DFT results

Crystal  Symmetry  System  Theory  Theoretical band gap energy Eg of the photodiode material [eV]
orthorhombic GaAl2N3  Cmc21, orthorhombic  wavelength: 213, thickness: 1000, diameter: 30, bias: 2, gap: G0W0, bands: semilocal  G₀W₀@r2SCAN, with r2SCAN's spin-orbit correction  5.36
orthorhombic Cd8SnSi3O16  C222, orthorhombic  wavelength: 365, thickness: 1000, diameter: 30, bias: 2, gap: HSE06, bands: semilocal  HSE06, with r2SCAN's spin-orbit correction  2.75